{"compound": "YAl3Te6", "space_group": "P2/m", "method": "HSE06 hybrid DFT", "calculated direct band gap [eV]": 1.57, "calculated band-gap energy (incl. SOC) [eV]": 1.34}
{"compound": "Pt2Sb3Te", "space_group": "P2_1", "method": "r2SCAN+rVV10", "heat of formation [eV per atom]": -0.48}
{"compound": "Sr3VO4(AsO4)", "space_group": "R3", "method": "r2SCAN meta-GGA", "calculated bandgap energy [eV]": 4.34}
{"compound": "FeNi12Ga2Sb", "space_group": "I4/mmm", "method": "r2SCAN meta-GGA", "heat of formation [eV per atom]": -0.19}
{"compound": "Co5Al3", "space_group": "P4/mmm", "method": "r2SCAN meta-GGA", "V/N [A^3/atom]": 11.4}
{"compound": "K4SnSe4", "space_group": "P-43n", "method": "r2SCAN+rVV10", "net spin moment [μB per atom]": 0.00}
{"compound": "YScS3", "space_group": "Pnma", "method": "r2SCAN+rVV10", "density [g/cm^3]": 3.63, "energy relative to competing phases [meV atom⁻¹]": 1, "crystal binding energy relative to isolated atoms [eV per atom]": 5.88, "lab value": "YScS3 (orthorhombic, Pna21): density 3.63 g/cm³ (single crystal, X-ray density)"}
{"compound": "Mo32O47", "space_group": "C2", "method": "r2SCAN+U", "heat of formation [eV per atom]": -1.88}
{"compound": "TaNiB", "space_group": "Cmcm", "system": "(111) surface, no spin", "method": "r2SCAN meta-GGA", "γ_surf [J/m2]": 2.83}
{"compound": "Ti16Ga7C8Cl", "space_group": "P-6m2", "method": "DFT (PBEsol)", "density [g/cm^3]": 5.43, "energy relative to competing phases [meV atom⁻¹]": 18, "electronic DOS g(EF) [per eV per atom]": 0.37}
{"compound": "LiAuF6", "space_group": "R-3", "system": "(01-12) surface", "method": "HSE06, with the vacuum from r2SCAN+rVV10", "HSE06 ionization potential [eV]": 11.25, "depth of the HSE06 conduction band edge below the vacuum level at the most stable surface [eV]": 6.98}
{"compound": "Nb3Ru", "space_group": "Fm-3m", "method": "r2SCAN meta-GGA", "net spin moment [μB per atom]": 0.00}